Calculated properties

[SCAN+rVV10] AgAl4Cu4Rh [P4/m, no. 83]: computed band-gap energy = 0.00 eV
[HSE06] BaCr2O8Tl2 [R-3m, no. 166], neutral native oxygen interstitial (O(i)), 26-atom supercell (remark: doubtful): computed widest DOS gap near the Fermi level E_F = 1.837 eV
[PBEsol] PdSSe [P2_13, no. 198]: average DOS within approximately ±0.4 eV of the Fermi level = 0.588 states/eV per atom
[PBEsol] K2NiO2 [I4/mmm], (110) surface, 5.5 Å film: electron affinity = 2.87 eV